Compound, System, Theory, Remark, Result
4H-silicon carbide, "F_C-N_C associate, ground-state configuration in each charge state", r2SCAN, the pair may not be bound; not checked against measurements, "relaxation volume (charge +2, Fermi level at the valence band top) 2.1 Å³; relaxation volume (charge +2, Fermi level at the conduction band bottom) 2.8 Å³; slope of the formation energy with tensile biaxial strain in the (001) plane (charge +2, Fermi level at the valence band top) -64 meV/%; slope of the formation energy with tensile strain under uniaxial stress along [100] (charge +2, Fermi level at the valence band top, minimum over orientations) -92 meV/%; slope of the formation energy with tensile strain under uniaxial stress along [100] (charge +2, Fermi level at the valence band top, maximum over orientations) 93 meV/%"
baddeleyite-type hafnia, "Te_O, ground-state configuration in each charge state", HSE06, not checked against measurements, "relaxation volume (charge +2, Fermi level at the valence band top) 15.1 Å³; relaxation volume (charge +2, Fermi level at the conduction band bottom) 15.2 Å³; slope of the formation energy with tensile biaxial strain in the (001) plane (charge +2, Fermi level at the valence band top) -377 meV/%; slope of the formation energy with tensile strain under uniaxial stress along [100] (charge +2, Fermi level at the valence band top) -77 meV/%"
diamond cubic silicon, "substitutional vanadium, ground-state configuration in each charge state", DD-r2SCAN, the spin is unsure, "relaxation volume (charge 0) 5.7 Å³; slope of the formation energy with tensile biaxial strain in the (001) plane (charge 0, minimum over orientations) -61 meV/%; slope of the formation energy with tensile biaxial strain in the (001) plane (charge 0, maximum over orientations) -13 meV/%; slope of the formation energy with tensile strain under uniaxial stress along [110] (charge 0, minimum over orientations) -28 meV/%; slope of the formation energy with tensile strain under uniaxial stress along [110] (charge 0, maximum over orientations) -6 meV/%"